DFT results

* monoclinic La2 P1 Pt8 (Cm, #8), neutral La antisite on the Pt site (site 2 of 5), 33-atom host supercell, chemical potentials taken from the elemental phases: DFT (r2SCAN) defect formation energy 2.40 eV